Computed values

At the PET-OMat-S (machine-learned potential) level, CoPd5HfGe4 in Amm2 shows a volume of 16 Å³ per atom.
According to MACE-MPA-0+D3(BJ) (machine-learned potential), MgZn2InGaO6 in Pm has a volume of 12 Å³ per atom.